DFT results

PET-OMat-S (machine-learned potential) predicts that Cu2AgWTi (I4mm, no. 107) has an energy of formation of 0.2 eV per atom.

MACE-MPA-0 (machine-learned potential) gives a sheet of Sn3CdO4 (Amm2, no. 38) (1L) (remark: doubtful: it includes the strain energy of another functional's geometry) an energy of formation of -1.2 eV per atom.